Simulation summary

With RPBE//rev-vdW-DF2, we obtain for the decomposition CH3NH2* → CH3* + NH2* on MoSi2(110) (tetragonal, Mo/Si-terminated) an activation energy (Ea) relative to the adsorbed reactant state of 2.40 eV and a transition-state energy relative to the gas-phase reactant of 1.71 eV.